DFT results

When TaRuSb (space group F-43m) is calculated with r2SCAN (remark: signs depend on the cell's orientation), the lattice-mediated part of the Pockels coefficient r41 is -1.03 pm/V. We ran r2SCAN+U on BaNi₃FeO₈ (space group C2/m) (at 300 K) and found that its frequency at 50% cumulative lattice thermal conductivity for 100 nm grains is 152 cm-1 and its frequency at 90% cumulative lattice thermal conductivity for 100 nm grains is 284 cm-1. We ran r2SCAN on Sr₂Ga₂SiO₇ (space group P2₁) (at 300 K) and found that its phononic part of the thermal conductivity for heat flow along the crystallographic a axis is 2.4 W m⁻¹ K⁻¹, its phonon thermal conductivity along b is 2.8 W m⁻¹ K⁻¹ and its phonon thermal conductivity parallel to c is 2.5 W m⁻¹ K⁻¹. When electron carriers in Cs₂PtH₄ (space group P4₂/mnm) is calculated with HSE06+SOC, the peak relaxation-time-normalized power factor at 300 K is 19 ×10¹⁰ W/(m K² s), the peak relaxation-time-normalized power factor at 600 K is 34 ×10¹⁰ W/(m K² s) and the peak relaxation-time-normalized power factor at 900 K is 42 ×10¹⁰ W/(m K² s).